{"formula": "ScNb2Mn3", "sg": "P4/mmm", "xc": "r²SCAN", "reflectance at 450 nm [%]": 42, "reflectance at 550 nm [%]": 49, "reflectance at 633 nm [%]": 52, "reflectance at 650 nm [%]": 52}
{"formula": "NiZn8Ga2", "sg": "C2/m", "xc": "r²SCAN", "reflectance at 450 nm [%]": 74, "reflectance at 550 nm [%]": 70, "reflectance at 633 nm [%]": 70, "reflectance at 650 nm [%]": 70}